Calculated properties

Si (Fd-3m), interstitial Ti at the 30° Shockley partial, Burgers vector 1/6⟨112⟩, line along ⟨110⟩, glide plane (111), core structure: glide set, with its core atoms paired along the line, one defect per 15.4 Å of line; r2SCAN meta-GGA (remark: this method missed its lab check); dislocation binding energy of the defect with charge +1, positive if attractive: 0.12 eV; dislocation binding energy of the defect with charge 0, positive if attractive: 0.20 eV